{"compound": "Co3N", "space_group": "P6322", "system": "-1.6% biaxial strain in the (10-10) plane", "method": "HSEsol", "calculated electronic band gap [eV]": 0.0}
{"compound": "CdMgS2", "space_group": "P-4m2", "method": "HSE06", "volume [Å3/atom]": 24}
{"compound": "BaO6TeW", "space_group": "P3", "method": "mTASK", "calculated minimum vertical band gap [eV]": 4.346}
{"compound": "Al5Co4Ta", "space_group": "P4/mmm", "method": "WC", "density of electronic states g(E) within roughly 0.2 eV on either side of the Fermi level [states/eV per atom]": 0.483}
{"compound": "AlBaO4Pr", "space_group": "I4mm", "method": "r²SCAN", "remark": "doubtful: the cell isn't fully relaxed", "hole effective mass (harmonic mean over directions) [m_0]": 8.681, "highest spin magnetic moment among all atomic sites [Bohr magnetons]": 1.839}
{"compound": "Sb3Sc2Y", "space_group": "I4/mmm", "method": "r²SCAN", "stiffness matrix element C33 [GPa]": 156.5, "stiffness matrix element C44 [GPa]": 28.34, "Hill-averaged Poisson ratio": 0.251, "vL (polycrystal) [km/s]": 4.648, "S-wave velocity of the polycrystalline material [km/s]": 2.681, "Debye temperature from elastic constants [K]": 295.1}
{"compound": "C18H10Cl2O2S2", "space_group": "P-1", "method": "rVV10", "hole effective mass (harmonic mean over directions) [m_0]": 5.541}
{"compound": "PbPt6Ta", "space_group": "P4/mmm", "method": "r²SCAN", "calculated density [g/cc]": 19.61, "mean nearest-neighbour distance [Å]": 2.773, "length of lattice vector a [Å]": 4.020, "lattice constant c [Å]": 8.166, "Pb-site bond length averaged over the 12 nearest neighbours [Å]": 2.937}
{"compound": "O6Pb2RuTa", "space_group": "P4/mmm", "method": "r²SCAN+SOC", "magnetic moment per atom [μ_B/atom]": 0.1}
{"compound": "BaPtSi3", "space_group": "I4mm", "system": "-4.5% equibiaxial strain in (001)", "method": "PET-OMAD-S (machine-learned potential)", "remark": "without LO-TO splitting", "top zone-centre optical mode [cm⁻¹]": 359}
{"compound": "Na3MnO4", "space_group": "I-42m", "method": "TM", "me* [m_0]": 1.99}
{"compound": "HfMg3Rh8", "space_group": "P3m1", "method": "r²SCAN", "volume [Å3/atom]": 16}
{"compound": "BaIn6Si2", "space_group": "P4/mmm", "method": "LDA", "volume [Å3/atom]": 24}
{"compound": "Be2CdMgSe4", "space_group": "P3m1", "method": "PBEsol", "minimum optical phonon frequency ω_min at the Γ point (imaginary modes negative) [cm⁻¹]": 27.27, "average ε∞": 6.170, "static refractive index n(0) averaged over directions": 2.484}
{"compound": "iron hemiboride", "space_group": "I4/mcm", "system": "-1.2% equibiaxial strain in (001)", "method": "r²SCAN+rVV10", "magnetic moment per atom [μ_B/atom]": 1.5, "experiment": "unstrained Fe2B (I4/mcm): saturation moment per atom 1.27 μB (extrapolated to 0 K)"}
{"compound": "O8VW3", "space_group": "Imm2", "method": "r²SCAN", "remark": "doubtful: the cells may differ in a second way, such as a distortion that only some of them made, so their differences needn't come from the stated change", "energy relative to the Immm ordering [meV atom⁻¹]": 6.247}
{"compound": "H4IInNa2O4", "space_group": "P4/nmm", "method": "evGW0@PBEsol", "calculated minimum vertical band gap [eV]": 5.659}
{"compound": "SrPd5", "space_group": "F-43m", "method": "HSE06", "bulk elastic modulus [GPa]": 109}
{"compound": "Nb3Pb2Ti3", "space_group": "R32", "system": "keeping the Ti3Nb3Pt2 lattice", "method": "MS0", "density of electronic states g(E) within roughly 0.2 eV on either side of the Fermi level [states/eV per atom]": 1.262}
{"compound": "MnPbSc", "space_group": "Pnma", "method": "AM05", "magnetic moment per atom [μ_B/atom]": 0.0}
{"compound": "BaPtS6Te", "space_group": "P312", "method": "PBEsol", "remark": "without LO-TO splitting", "top zone-centre optical mode [cm⁻¹]": 373}
{"compound": "OSc3", "space_group": "P6_322", "method": "r²SCAN", "volume [Å3/atom]": 18}
{"compound": "MnFe3Ga4", "space_group": "P4/mmm", "method": "LDA", "stiffness matrix element C13 [GPa]": 172.4, "stiffness matrix element C33 [GPa]": 271.1, "stiffness matrix element C44 [GPa]": 138.0, "highest spin magnetic moment among all atomic sites [Bohr magnetons]": 2.015, "magnetocrystalline anisotropy energy (positive for an easy axis) [meV atom⁻¹]": 0.040, "magnetocrystalline anisotropy energy density (positive for an easy axis) [MJ/m³]": 0.563}
{"compound": "Al8As3P5", "space_group": "Pm", "method": "LDA", "remark": "doubtful", "me* [m_0]": 0.31}
{"compound": "Li2TlAsS4", "space_group": "I-42m", "method": "LDA", "volume [Å3/atom]": 21}
{"compound": "RuGe", "space_group": "P6/mmm", "method": "PBEsol", "volume [Å3/atom]": 16}
{"compound": "Ba3O12SrTi4", "space_group": "Amm2", "method": "PBEsol", "remark": "doubtful", "hole effective mass (harmonic mean over directions) [m_0]": 1.144}
{"compound": "Ag5Au2", "space_group": "I4/mmm", "method": "EAM (force field)", "volume [Å3/atom]": 17}
{"compound": "Ge4SeTe3", "space_group": "Cm", "system": "+5.4% [010]/[001] shear strain", "method": "rSCAN", "calculated electronic band gap [eV]": 0.2}
{"compound": "CsCl-type strontium monotelluride", "method": "TPSS", "hole effective mass (harmonic mean over directions) [m_0]": 0.277, "median optical transition energy [eV]": 4.276}
{"compound": "C14H12Br4", "space_group": "P-1", "system": "at 1 GPa", "method": "PBEsol0", "calculated electronic band gap [eV]": 3.9}
{"compound": "Ba5Bi2OTe", "space_group": "P4/mmm", "method": "r²SCAN", "hole effective mass (harmonic mean over directions) [m_0]": 0.232, "polycrystalline shear modulus in the Voigt-Reuss-Hill approximation [GPa]": 19.38, "Hill Young's modulus EH [GPa]": 48.60, "stiffness matrix element C11 [GPa]": 64.83, "stiffness matrix element C12 [GPa]": 19.83}